Computed values

formula & symmetry & functional & result \\
\hline
BiCoSe & P2$_{1}$3 & r²SCAN & C11 214 GPa; C12 44.2 GPa; C44 62.5 GPa \\
C8H12Cl2N4Zn & P-1 & r²SCAN+rVV10 & electron effective mass for density of states calculations 4.2 m_e; N$_{c}$ at 300 K 2.2e+20 cm⁻³; energy distance from the lowest conduction band to the next 0.25 eV; hole effective mass 6.9 m_e; density-of-states mass m$_{d}$* for holes 8.1 m_e; effective DOS N$_{v}$ (T = 300 K) 5.8e+20 cm⁻³ \\
Fe7O4(PO4)4 & P-1 & r²SCAN+U & average Bader charge of Fe 1.93 e; average Bader charge of P 3.91 e; average Bader charge of O -1.46 e \\
Ru2AlGe & Fm-3m & r²SCAN & first-neighbor distance r(Ru–Al) 2.58 Å; first-neighbor distance r(Ru–Ge) 2.58 Å \\